Computed values

Compound & Symmetry & Case & Theory & Remark & Result \\
\hline
GaAl$_{2}$N$_{2}$P & #8 & (100) biaxial strain, ε = +1.2% & PBEsol & - & E(ε) − E(0) 3.326 meV per atom; average in-plane normal stress (+ tensile, − compressive) 3.362 GPa \\
Ga4AlP3As2 & R3m & +1.5% biaxial strain in the (10-10) plane & GFN1-xTB (tight binding) & - & E(ε) − E(0) 3.934 meV per atom; average in-plane normal stress (+ tensile, − compressive) 1.814 GPa \\
Al2SbAs & P4/mmm & +2.4% uniaxial strain along [110] & TM & doubtful & E(ε) − E(0) 4.706 meV per atom \\
LiScNiSi & #216 & under biaxial strain of +2.4% in the (001) plane, other dimensions fixed & PBEsol & - & E(ε) − E(0) 11.93 meV per atom; average in-plane normal stress (+ tensile, − compressive) 5.967 GPa \\
Fr$_{2}$BaSrF$_{6}$ & #225 & (111) biaxial strain, ε = -2% & PBEsol & doubtful: the cell may not be fully relaxed & E(ε) − E(0) 2.691 meV per atom; average in-plane normal stress (+ tensile, − compressive) -0.912 GPa \\
cubic GaSb & - & under +2.25% shear between [110] and [001] & r²SCAN & - & E(ε) − E(0) 1.956 meV per atom; shearing stress (τ) 0.968 GPa \\
CuNbO$_{3}$ & #12 & (001) biaxial strain, ε = -2% & r2SCAN+rVV10+SOC & - & E(ε) − E(0) 4.188 meV per atom; average in-plane normal stress (+ tensile, − compressive) -2.658 GPa \\
hexagonal Mg$_{3}$BN$_{3}$ & - & (0001) biaxial strain, ε = +0.75% & r²SCAN & - & E(ε) − E(0) 0.959 meV per atom; average in-plane normal stress (+ tensile, − compressive) 1.631 GPa \\